crystal & space group & case & theory & remark & result \\
\hline
rhombohedral indium gallium zinc oxide (ZnInGaO$_{4}$) & R3m, #160 & Ag replacing Zn (Ag$_{\mathrm{Zn}}$), ordered model, q = +1, n$_{def}$ = 1×10²⁰ cm⁻³, without phonon-carrier scattering & HSE06 (partly with r2SCAN force constants) + T-matrix and Boltzmann transport & the same calculation in r2SCAN missed its lab check on dopants that give free carriers; the defect's scattering is probably a little low; the real, disordered material conducts heat much less well & mean phonon-defect scattering rate from the force-constant change alone (0.5 THz) 0.045 ns⁻¹; mean phonon-defect scattering rate from the force-constant change alone (1 THz) 0.80 ns⁻¹; mean phonon-defect scattering rate from the force-constant change alone (1.5 THz) 5.7 ns⁻¹; mean phonon-defect scattering rate from the force-constant change alone (2 THz) 39 ns⁻¹; mean phonon-defect scattering rate from the force-constant change alone (3 THz) 66 ns⁻¹; mean phonon-defect scattering rate from the force-constant change alone (4 THz) 56 ns⁻¹ \\
β-gallium(III) oxide & C2/m, #12 & S replacing O (S$_{\mathrm{O}}$), 3-coordinated O site (2 octahedral Ga neighbours), q = +2, off-center S, phonon–free-carrier scattering excluded, N$_{defect}$ = 1×10²⁰ cm⁻³ & PBEsol (partly with r2SCAN force constants) + T-matrix and Boltzmann transport & the same calculation in r2SCAN missed its lab check on dopants that give free carriers; the defect's scattering is probably a little low & mean phonon-defect scattering rate from the force-constant change alone (1.5 THz) 5.3 ns⁻¹; mean phonon-defect scattering rate from the force-constant change alone (2 THz) 22 ns⁻¹; mean phonon-defect scattering rate from the force-constant change alone (3 THz) 92 ns⁻¹; mean phonon-defect scattering rate from the force-constant change alone (4 THz) 110 ns⁻¹; mean phonon-defect scattering rate from the force-constant change alone (6 THz) 140 ns⁻¹ \\
4H-silicon carbide & - & Cr replacing C (Cr$_{\mathrm{C}}$), 4H polytype, quasi-cubic C site, neutral charge state with 2 unpaired electrons, Cr relaxed off-site into an interstitial–vacancy-like pair, defect concentration 1 × 10²⁰ cm⁻³ & HSE06 (partly with r2SCAN force constants) + T-matrix and Boltzmann transport & the same calculation in r2SCAN missed its lab check; leaves out scattering by the defect's spin or reorientation; from a small supercell, whose images affect the defect strongly & mean phonon-defect scattering rate from the force-constant change alone (2 THz) 0.52 ns⁻¹; mean phonon-defect scattering rate from the force-constant change alone (3 THz) 3.2 ns⁻¹; mean phonon-defect scattering rate from the force-constant change alone (4 THz) 14 ns⁻¹; mean phonon-defect scattering rate from the force-constant change alone (6 THz) 190 ns⁻¹; mean phonon-defect scattering rate from the force-constant change alone (8 THz) 190 ns⁻¹; mean phonon-defect scattering rate from the force-constant change alone (12 THz) 170 ns⁻¹ \\
magnesia (MgO) & - & Sb replacing Mg (Sb$_{\mathrm{Mg}}$), defects of charge -1 at 1 × 10²⁰ cm⁻³, no scattering by free electrons or holes & HSE06 (partly with r2SCAN force constants) + T-matrix and Boltzmann transport & the same calculation in r2SCAN missed its lab check on dopants that give free carriers; the defect's scattering is probably a little low & mean phonon-defect scattering rate from the force-constant change alone (2 THz) 470 ns⁻¹; mean phonon-defect scattering rate from the force-constant change alone (3 THz) 500 ns⁻¹; mean phonon-defect scattering rate from the force-constant change alone (4 THz) 460 ns⁻¹; mean phonon-defect scattering rate from the force-constant change alone (6 THz) 330 ns⁻¹; mean phonon-defect scattering rate from the force-constant change alone (8 THz) 260 ns⁻¹; mean phonon-defect scattering rate from the force-constant change alone (12 THz) 290 ns⁻¹ \\
zinc-blende Ge$_{0.5}$Si$_{0.5}$ & - & Fe interstitial (Fe$_{\mathrm{i}}$), ordered approximant, q = +1 defect with 3 unpaired e⁻, 1E20 defects/cc, free-carrier scattering not included & r2SCAN + T-matrix and Boltzmann transport & this method missed its lab check on dopants that give free carriers; leaves out scattering by the defect's spin or reorientation; rough, as its electronic state depends on the k-points; the real, disordered material conducts heat much less well & mean phonon-defect scattering rate from the force-constant change alone (0.5 THz) 0.0040 ns⁻¹; mean phonon-defect scattering rate from the force-constant change alone (1 THz) 0.077 ns⁻¹; mean phonon-defect scattering rate from the force-constant change alone (1.5 THz) 0.59 ns⁻¹; mean phonon-defect scattering rate from the force-constant change alone (2 THz) 11 ns⁻¹; mean phonon-defect scattering rate from the force-constant change alone (3 THz) 41 ns⁻¹; mean phonon-defect scattering rate from the force-constant change alone (4 THz) 24 ns⁻¹ \\
gallium antimonide (GaSb) & - & Mn replacing Ga (Mn$_{\mathrm{Ga}}$), charge state -1, 5 unpaired electrons, free-carrier scattering neglected, defect concentration 1 × 10²⁰ cm⁻³ & PBEsol (partly with r2SCAN force constants) + T-matrix and Boltzmann transport & the same calculation in r2SCAN missed its lab check on dopants that give free carriers; the defect's scattering is probably a little low; leaves out scattering by the defect's spin or reorientation; the host's gap nearly or wholly closes in this functional & mean phonon-defect scattering rate from the force-constant change alone (0.5 THz) 0.14 ns⁻¹; mean phonon-defect scattering rate from the force-constant change alone (1 THz) 5.8 ns⁻¹; mean phonon-defect scattering rate from the force-constant change alone (1.5 THz) 48 ns⁻¹; mean phonon-defect scattering rate from the force-constant change alone (2 THz) 35 ns⁻¹; mean phonon-defect scattering rate from the force-constant change alone (3 THz) 4.0 ns⁻¹ \\
germanium (Ge) & - & substitutional S dopant (S$_{\mathrm{Ge}}$), defects of charge +2 at 1 × 10²⁰ cm⁻³, no scattering by free electrons or holes & HSE06 (partly with r2SCAN force constants) + T-matrix and Boltzmann transport & the same calculation in r2SCAN missed its lab check on dopants that give free carriers; from a small supercell, whose images affect the defect strongly & mean phonon-defect scattering rate from the force-constant change alone (0.5 THz) 0.020 ns⁻¹; mean phonon-defect scattering rate from the force-constant change alone (1 THz) 0.33 ns⁻¹; mean phonon-defect scattering rate from the force-constant change alone (1.5 THz) 1.9 ns⁻¹; mean phonon-defect scattering rate from the force-constant change alone (2 THz) 14 ns⁻¹; mean phonon-defect scattering rate from the force-constant change alone (3 THz) 26 ns⁻¹; mean phonon-defect scattering rate from the force-constant change alone (4 THz) 34 ns⁻¹ \\
cubic diamond (carbon) & - & substitutional Se dopant (Se$_{\mathrm{C}}$), q = +1, 1 unpaired spin, defect density 1e20 cm⁻³, without phonon-carrier scattering & HSE06 (partly with r2SCAN force constants) + T-matrix and Boltzmann transport & the same calculation in r2SCAN missed its lab check on dopants that give free carriers; leaves out scattering by the defect's spin or reorientation; from a small supercell, whose images affect the defect strongly & mean phonon-defect scattering rate from the force-constant change alone (4 THz) 4.7 ns⁻¹; mean phonon-defect scattering rate from the force-constant change alone (6 THz) 54 ns⁻¹; mean phonon-defect scattering rate from the force-constant change alone (8 THz) 340 ns⁻¹; mean phonon-defect scattering rate from the force-constant change alone (12 THz) 200 ns⁻¹; mean phonon-defect scattering rate from the force-constant change alone (16 THz) 120 ns⁻¹; mean phonon-defect scattering rate from the force-constant change alone (24 THz) 91 ns⁻¹ \\
zinc(II) selenide (ZnSe) & - & Sb replacing Se (Sb$_{\mathrm{Se}}$), defects of charge -1 at 1 × 10²⁰ cm⁻³, no scattering by free electrons or holes & PBEsol (partly with r2SCAN force constants) + T-matrix and Boltzmann transport & the same calculation in r2SCAN missed its lab check on dopants that give free carriers; the defect's scattering is probably a little low; the change in the bonds probably reaches beyond the atoms calculated & mean phonon-defect scattering rate from the force-constant change alone (0.5 THz) 0.015 ns⁻¹; mean phonon-defect scattering rate from the force-constant change alone (1 THz) 0.36 ns⁻¹; mean phonon-defect scattering rate from the force-constant change alone (1.5 THz) 9.1 ns⁻¹; mean phonon-defect scattering rate from the force-constant change alone (2 THz) 37 ns⁻¹; mean phonon-defect scattering rate from the force-constant change alone (3 THz) 16 ns⁻¹ \\
silicon (Si) & - & Pd interstitial (Pd$_{\mathrm{i}}$), neutral charge state, defect density 1×10²⁰ cm⁻³ & HSE06 (partly with r2SCAN force constants) + T-matrix and Boltzmann transport & the same calculation in r2SCAN missed its lab check; rough, as an atom is too loosely held to be harmonic & mean phonon-defect scattering rate from the force-constant change alone (1 THz) 0.52 ns⁻¹; mean phonon-defect scattering rate from the force-constant change alone (1.5 THz) 3.8 ns⁻¹; mean phonon-defect scattering rate from the force-constant change alone (2 THz) 25 ns⁻¹; mean phonon-defect scattering rate from the force-constant change alone (3 THz) 270 ns⁻¹; mean phonon-defect scattering rate from the force-constant change alone (4 THz) 110 ns⁻¹; mean phonon-defect scattering rate from the force-constant change alone (6 THz) 39 ns⁻¹ \\
zinc(II) oxide (ZnO) & - & Fe interstitial (Fe$_{\mathrm{i}}$), charge state +2, 4 unpaired electrons, free-carrier scattering neglected, defect concentration 1 × 10²⁰ cm⁻³ & PBEsol (partly with r2SCAN force constants) + T-matrix and Boltzmann transport & the same calculation in r2SCAN missed its lab check on dopants that give free carriers; the defect's scattering is probably a little low; leaves out scattering by the defect's spin or reorientation; the longest shear waves are probably too slow; sensitive to a small gap between the defect's levels & mean phonon-defect scattering rate from the force-constant change alone (0.5 THz) 0.034 ns⁻¹; mean phonon-defect scattering rate from the force-constant change alone (1 THz) 0.85 ns⁻¹ \\
cubic boron nitride & - & Si interstitial (Si$_{\mathrm{i}}$), defects of charge +2 at 1 × 10²⁰ cm⁻³, no scattering by free electrons or holes & HSE06 (partly with r2SCAN force constants) + T-matrix and Boltzmann transport & the same calculation in r2SCAN missed its lab check on dopants that give free carriers; the defect's scattering is probably a little low; from a small supercell, whose images affect the defect strongly & mean phonon-defect scattering rate from the force-constant change alone (3 THz) 7.8 ns⁻¹; mean phonon-defect scattering rate from the force-constant change alone (4 THz) 75 ns⁻¹; mean phonon-defect scattering rate from the force-constant change alone (6 THz) 320 ns⁻¹; mean phonon-defect scattering rate from the force-constant change alone (8 THz) 210 ns⁻¹; mean phonon-defect scattering rate from the force-constant change alone (12 THz) 130 ns⁻¹; mean phonon-defect scattering rate from the force-constant change alone (16 THz) 180 ns⁻¹ \\